Simulation summary

## Hg2SnSiAs4 (space group I-4)
r²SCAN results
ρ: 6.70 g/cm^3
decomposition energy ΔE_d (compound minus competing phases): 19 meV atom⁻¹
cohesive energy: 2.59 eV/atom
electronic density of states at the Fermi level N(E_F): 0.00 per eV per atom

## MgCa₃O₄ (space group No. 65)
r²SCAN results
ρ: 3.41 g/cm^3
decomposition energy ΔE_d (compound minus competing phases): 85 meV atom⁻¹
cohesive energy: 5.49 eV/atom

## PrGeO (space group No. 166)
r2SCAN+rVV10 results
ρ: 6.49 g/cm^3
decomposition energy ΔE_d (compound minus competing phases): -16 meV atom⁻¹

## Al₁₆Pd₃Y₄ (space group No. 123)
r²SCAN results
ρ: 4.35 g/cm^3
decomposition energy ΔE_d (compound minus competing phases): 23 meV atom⁻¹
cohesive energy: 4.35 eV/atom
electronic density of states at the Fermi level N(E_F): 0.19 per eV per atom

## SnCd₂SiAs₄ (space group No. 82)
r²SCAN results
ρ: 5.34 g/cm^3
decomposition energy ΔE_d (compound minus competing phases): 3 meV atom⁻¹

## AuBaSi (space group No. 187)
r²SCAN results
ρ: 7.37 g/cm^3
decomposition energy ΔE_d (compound minus competing phases): 48 meV atom⁻¹
cohesive energy: 4.04 eV/atom
electronic density of states at the Fermi level N(E_F): 0.64 per eV per atom

## ordered ZnTe₀.₈Se₀.₂ (space group No. 160)
r²SCAN results
ρ: 5.55 g/cm^3
decomposition energy ΔE_d (compound minus competing phases): 18 meV atom⁻¹
cohesive energy: 2.50 eV/atom

## ZnYCsTe₃ (space group No. 63)
r²SCAN results
ρ: 5.02 g/cm^3
decomposition energy ΔE_d (compound minus competing phases): -22 meV atom⁻¹
cohesive energy: 3.50 eV/atom
experimental value: density = 5.229 g/cm³ (orthorhombic, 153 K, calculated from X-ray cell)